DFT results

WC predicts that AuIn4 intermetallic (space group C2/m) has a DOS near EF (about ±0.2 eV) of 0.415 states/eV per atom.
DFT-PBEsol gives LaPt5 intermetallic (space group P6/mmm) (-1.6% uniaxial strain along [1-100]) (remark: doubtful) a DOS near EF (about ±0.2 eV) of 0.709 states/eV per atom.
DFT (LDA) predicts that HfZrNb3CN4 (space group Imm2) (-1% biaxial strain in the (001) plane) has a DOS near EF (about ±0.2 eV) of 0.408 states/eV per atom.
DFT-PBEsol predicts that TiMoRe2 (space group Fm-3m) has a DOS near EF (about ±0.2 eV) of 0.394 states/eV per atom and an average Fermi velocity of 4.200 10⁵ m/s.
DFT-PBEsol gives body-centered cubic gold a DOS near EF (about ±0.2 eV) of 0.285 states/eV per atom and an average Fermi velocity of 13.96 10⁵ m/s.
rev-vdW-DF2 gives the tin rhenium telluride SnReTe4 (space group P2/m) a DOS near EF (about ±0.2 eV) of 0.491 states/eV per atom.
revPBE gives a sheet of ZrTe2 a DOS near EF (about ±0.2 eV) of 0.323 states/eV per atom.
DFT (LDA) predicts that MgSc intermetallic (space group Pm-3m) (on the lattice of MgEr) has a DOS near EF (about ±0.2 eV) of 1.416 states/eV per atom and an average Fermi velocity of 2.885 10⁵ m/s.
revTPSS gives WAl intermetallic (space group Cmmm) a DOS near EF (about ±0.2 eV) of 0.444 states/eV per atom.
DFT-PBEsol gives Sn2PbSi2 (space group R3m) (on the lattice of Sn2GeSi2) a DOS near EF (about ±0.2 eV) of 0.131 states/eV per atom.
DFT-PBEsol predicts that RuCoCuAl intermetallic (space group F-43m) has a DOS near EF (about ±0.2 eV) of 1.185 states/eV per atom, an average Fermi velocity of 2.715 10⁵ m/s, a near-EF spin polarization of -41.80 %, a maximum local spin moment of 0.982 μB, an isotropically averaged Drude plasma energy of 5.174 eV and a direction-averaged ρλ of 6.615 10⁻¹⁶ Ω m².
DFT-PBE predicts that MnCoNi6 intermetallic (space group P4/mmm) (-1.6% biaxial strain in the (001) plane) has a DOS near EF (about ±0.2 eV) of 1.114 states/eV per atom, a near-EF spin polarization of -60.75 % and a maximum local spin moment of 3.126 μB.
DFT-PBE predicts that TaMoN2 (space group P-3m1) has a DOS near EF (about ±0.2 eV) of 0.402 states/eV per atom.
DFT (r2SCAN) gives ordered Ta0.5Nb0.5P (space group Pmm2) (-1.5% biaxial strain in the (010) plane, other dimensions held) a DOS near EF (about ±0.2 eV) of 0.092 states/eV per atom, a strain energy of 10.90 meV atom⁻¹ and a mean in-plane stress (negative in compression) of -7.365 GPa.
DFT (r2SCAN) predicts that the zirconium vanadium nitride ZrVN2 (space group P4/mmm) has a DOS near EF (about ±0.2 eV) of 0.427 states/eV per atom and an average Fermi velocity of 4.215 10⁵ m/s.
DFT-PBEsol gives the strontium manganese iron oxide Sr2MnFeO6 (space group P4/mmm) a DOS near EF (about ±0.2 eV) of 0.301 states/eV per atom, a near-EF spin polarization of 29.98 % and a maximum local spin moment of 2.822 μB.